compound & symmetry & system & theory & remark & result \\
\hline
monoclinic Ge1 O4 Sn1 & #7 & Al-for-Ge substitution, 1 of 4 replaced & SCAN & - & total spin magnetic moment of the cell 1 Bohr magnetons; maximum site-projected spin moment 0.459 Bohr magnetons \\
trigonal indium gallium aluminum phosphide InGaAl2P4 & #156 & Si-for-P substitution (next to 4 Al), 25% Si-doped & PBE+D3(BJ) & doubtful & total spin magnetic moment of the cell 0.306 Bohr magnetons; maximum site-projected spin moment 0.096 Bohr magnetons \\
trigonal Al1 As1 Ga2 P2 & #156 & neutral P monovacancy (next to 1 Al and 3 Ga), 24-atom simulation cell & DFT-PBE & doubtful: the moment doesn't fit the electron count, so bands are partly filled on this k-mesh & total spin magnetic moment of the cell 0.555 Bohr magnetons; maximum site-projected spin moment 0.038 Bohr magnetons \\
rhombohedral InGaZnO4 (IGZO) & #160 & Cd-for-Ga substitution, 1 of 4 replaced & DFT-r2SCAN & - & total spin magnetic moment of the cell 0.996 Bohr magnetons; maximum site-projected spin moment 0.254 Bohr magnetons \\
trigonal zirconium titanium sulfide ZrTiS4 & #164 & neutral Ti monovacancy, 24-atom simulation cell & DFT-HSE06 & doubtful: the moment doesn't fit the electron count, so bands are partly filled on this k-mesh & total spin magnetic moment of the cell 1 Bohr magnetons; maximum site-projected spin moment 0.138 Bohr magnetons \\
orthorhombic K1 O1 S1 Y1 & #25 & neutral Y-on-K antisite defect, 32-atom simulation cell & DFT-r2SCAN & - & total spin magnetic moment of the cell 0.000 Bohr magnetons; maximum site-projected spin moment 0.002 Bohr magnetons \\
rhombohedral bismuth ferrite & - & neutral Bi monovacancy, 30-atom simulation cell & DFT-r2SCAN & - & total spin magnetic moment of the cell 1 Bohr magnetons; maximum site-projected spin moment 3.719 Bohr magnetons \\
CrF3 & R-3c & Co substituting for Cr, 1 in 8 & DFT-r2SCAN & doubtful: the moment doesn't fit the electron count, so bands are partly filled on this k-mesh & total spin magnetic moment of the cell 24.23 Bohr magnetons; maximum site-projected spin moment 3.095 Bohr magnetons \\
monoclinic gallium aluminum oxide Ga3AlO6 & #8 & Pb-for-Ga substitution (site 2 of 3), 1 of 9 replaced & RPBE & doubtful & total spin magnetic moment of the cell 0.925 Bohr magnetons \\
monoclinic yttrium tantalum niobium oxide Y2TaNbO8 & #5 & neutral Y monovacancy (site 1 of 2), 24-atom simulation cell & DFT-HSE06 & - & total spin magnetic moment of the cell 1 Bohr magnetons; maximum site-projected spin moment 0.639 Bohr magnetons \\
Ba2ZrTiO6 & Fm-3m & Bi substituting for Ti, 1 in 4 & DFT-PBEsol & doubtful & total spin magnetic moment of the cell 0.406 Bohr magnetons; maximum site-projected spin moment 0.097 Bohr magnetons \\
β-germanium nitride & #176 & C-for-N substitution (site 2 of 2), 1 of 16 replaced & mBJ & - & total spin magnetic moment of the cell 1 Bohr magnetons; maximum site-projected spin moment 0.439 Bohr magnetons \\
Al6C3N2 & R-3m & neutral C-on-Al antisite (next to 1 C and 3 N), 33-atom cell & PBE+D3(BJ) & doubtful: the moment doesn't fit the electron count, so bands are partly filled on this k-mesh & total spin magnetic moment of the cell 0.600 Bohr magnetons; maximum site-projected spin moment 0.088 Bohr magnetons \\
tetragonal lead zinc oxide Pb2ZnO3 & #99 & In-for-Pb substitution (site 3 of 4), 12.5% In-doped & rev-vdW-DF2 & - & total spin magnetic moment of the cell 0.969 Bohr magnetons; maximum site-projected spin moment 0.236 Bohr magnetons \\
CrAsBr & R3m & Si substituting for As (site 2 of 2), 6.25% Si & PW91 & - & total spin magnetic moment of the cell 33.02 Bohr magnetons; maximum site-projected spin moment 2.559 Bohr magnetons \\
trigonal Ga3 In1 S2 Se2 & #156 & Si-for-Ga substitution (next to 1 In and 3 Se), 1 of 12 replaced & DFT-PBE & doubtful & total spin magnetic moment of the cell 0.399 Bohr magnetons; maximum site-projected spin moment 0.033 Bohr magnetons \\
orthorhombic potassium magnesium phosphide KMgP & #67 & neutral Cu in an interstitial position, biaxial ε_∥ = -4.5%, (110) plane in the ordered lattice's basis, cell size 24 atoms & AM05 & doubtful & total spin magnetic moment of the cell 0.914 Bohr magnetons \\
monoclinic Al2 As4 B1 Ga1 & #6 & Si-for-B substitution, 1 of 4 replaced & PBE+D3(BJ) & doubtful & total spin magnetic moment of the cell 0.480 Bohr magnetons; maximum site-projected spin moment 0.128 Bohr magnetons \\
trigonal H2 Mg2 O3 & #164 & N-for-O substitution (6-fold site), 1 of 12 replaced & r²SCAN+D4 & - & total spin magnetic moment of the cell 1 Bohr magnetons; maximum site-projected spin moment 0.566 Bohr magnetons \\
tetragonal hafnium zirconium oxide Hf3ZrO8 & #121 & neutral H in an interstitial position, 24-atom simulation cell & DFT-PBE & doubtful & total spin magnetic moment of the cell 0.276 Bohr magnetons; maximum site-projected spin moment 0.025 Bohr magnetons \\
trigonal S2 Se1 Zn3 & #156 & P-for-S substitution (site 2 of 2), 1 of 8 replaced & DFT-PBE & doubtful & total spin magnetic moment of the cell 0.222 Bohr magnetons; maximum site-projected spin moment 0.073 Bohr magnetons \\
tetragonal ZrGeO4 (zirconium germanate) & #119 & Sc-for-Zr substitution, 1 of 5 replaced & DFT-PBE & - & total spin magnetic moment of the cell 1 Bohr magnetons; maximum site-projected spin moment 0.140 Bohr magnetons \\
Na2AgSb & Cmcm & Ge substituting for Sb, 25% Ge & DFT-PBE & doubtful & total spin magnetic moment of the cell 0.411 Bohr magnetons; maximum site-projected spin moment 0.073 Bohr magnetons \\
beta-silicon nitride & - & C-for-N substitution (site 2 of 2), 6.25% C-doped & DFT (LDA) & - & total spin magnetic moment of the cell 1 Bohr magnetons; maximum site-projected spin moment 0.704 Bohr magnetons \\